Simulation summary

crystal; space group; functional; result
barium iron iridium oxide Ba₄FeIr₂O₁₀; No. 36; r2SCAN+U; average volume per atom 14.9 A^3/atom
thallium silver copper fluoride TlAgCu₂F₈; No. 97; r²SCAN; "effective mass of electrons in the (001) plane 0.72 mₑ; effective electron mass in the c direction 0.59 mₑ"
barium lanthanum ruthenium oxide BaLa₂RuO₇; No. 14; r²SCAN; me* 22.00 mₑ
intermetallic Sc₄PdCu₂In; No. 166; r²SCAN; "5s-projected electron count per In site in the occupied bands 1.3; centre of gravity of the occupied In 5s states with respect to the Fermi energy -6.15 eV; 5p-projected electron count per In site in the occupied bands 2.9; centre of gravity of the occupied In 5p states with respect to the Fermi energy -2.36 eV"
cesium sodium copper fluoride Cs₂NaCuF₆; No. 225; r2SCAN shifted to the HSE06 gap; "long-wavelength index of refraction 1.58; electronic part of the relative permittivity (εel) 2.50; refractive index at 589 nm 1.61; Abbe number Vd 32; direct absorption onset at α = 1 μm⁻¹ 4.18 eV; computed onset energy in excess of the band gap Eg 0.12 eV"
RbBrF₂; No. 194; r2SCAN shifted to the HSE06 gap; "long-wavelength index of refraction 1.51; electronic part of the relative permittivity (εel) 2.28; refractive index at 589 nm 1.53; birefringence in the long-wavelength limit 0.307; Δn at 589 nm 0.331; Abbe number Vd 41"
tantalum niobium selenide TaNbSe; No. 129; r2SCAN+rVV10; "hyperbolic bandwidth 0.00 eV; average imaginary part of the interband relative permittivity (800–2500 nm) 39"
UO₂(NO₃)₂·6H₂O; No. 36; r2SCAN+rVV10; "2p-projected electron count per N site in the occupied bands 1.8; centroid of the occupied N 2p PDOS (E_VBM = 0) -7.43 eV; 1s-projected electron count per H site in the occupied bands 0.4; centroid of the occupied H 1s PDOS (E_VBM = 0) -6.07 eV; 6d-projected electron count per U site in the occupied bands 1.7; centroid of the occupied U 6d PDOS (E_VBM = 0) -3.00 eV"
Ca₂PbTeO₆; No. 146; r²SCAN; "nearest-neighbour Te–O distance 1.92 angstrom; nearest-neighbour Ca–O distance 2.30 angstrom; nearest-neighbour Pb–O distance 2.34 angstrom"
intermetallic LaPt₄In₄; No. 194; r²SCAN; "nearest-neighbour Pt–In distance 2.71 angstrom; nearest-neighbour La–Pt distance 3.05 angstrom"
copper neptunium fluoride CuNpF₆; No. 2; HSE06; computed direct band gap 3.71 eV
rubidium yttrium copper fluoride Rb₂YCu₃F₁₂; No. 5; r²SCAN; "nearest-neighbour Cu–F distance 1.88 angstrom; nearest-neighbour Y–F distance 2.19 angstrom; nearest-neighbour Rb–F distance 2.99 angstrom"
potassium chromium tungsten nitride K₂CrWN₄; No. 1; r²SCAN; average volume per atom 16.8 A^3/atom
intermetallic Ti₅Co₄Cu; No. 123; r²SCAN; K0 155 GPa
V₂ICl₅; No. 1; r2SCAN+U+rVV10; average volume per atom 26.6 A^3/atom
intermetallic Ca₂RhCu; No. 38; r²SCAN; "interband imaginary permittivity ε″ at 3 eV 8.9; interband imaginary permittivity ε″ at 5 eV 3.3"